Calculated properties

At the r2SCAN meta-GGA level, the (001) surface plane of Ti5VGa6 in Immm (film thickness 11.7 Å) shows a mean distance to the nearest neighbour of 2.731 Å, a distance between the film's outermost nuclei of 9.820 Å and a shortest distance between two atoms of 2.687 Å. According to HSE06 hybrid DFT, Ta2NbW5 in Pmm2 has a density of states within about 0.4 eV of the Fermi level of 0.637 states/eV per atom. At the HSE06 hybrid DFT level, the point defect Si_Ru in SrRuO3 in I4/mcm (1 out of 8) shows a net spin moment of the cell of 14 μB and a largest spin moment on one atom of 1.693 μB. At the HSE06 hybrid DFT level, a neutral Te vacancy in La4SbAs2Te in P2/m (32-atom cell, from the pure elements) (remark: doubtful: it includes the strain energy of another functional's geometry) shows a defect formation energy of 4.44 eV. According to r2SCAN meta-GGA, a (100) film of RuZn3 (about 7 Å thick, with Li for the outermost Zn) (remark: doubtful) has a work function of 3.41 eV. According to r²SCAN+rVV10, the neutral point defect V_Ti (11-fold site) in Ti2Al in P6_3/mmc (36-atom simulation cell, Al-rich chemical potentials) has a defect formation energy of 1.57 eV. According to DFT (PBEsol), the neutral point defect V_Zn (next to 2 Pd and 10 Zn) in PdZn7 in Fm-3m (supercell of 32 atoms) has a density of states within about 0.4 eV of the Fermi level of 0.244 states/eV per atom. According to r2SCAN meta-GGA, Sn4Hf3ZrS12 in Pm has a volume of 24.7 Å³/atom. According to HSE06 hybrid DFT, the (110) surface of Sc4AgCu in P4/mmm (9.1 Å film) (remark: doubtful: it includes the strain energy of another functional's geometry) has a surface energy of 1.19 J/m2. At the HISS+SOC level, the (10-10) surface plane of RbBS2 in R-3c (film thickness 7.6 Å) shows an ionization energy of 5.71 eV. At the r²SCAN+D4 level, the (110) surface of Rb2TeO2F4 in C2/m (15.6 Å film) shows an ionization energy of 5.93 eV. At the optB88-vdW level, TaMo3S7Se in P3m1 shows a density of states within about 0.4 eV of the Fermi level of 0.198 states/eV per atom.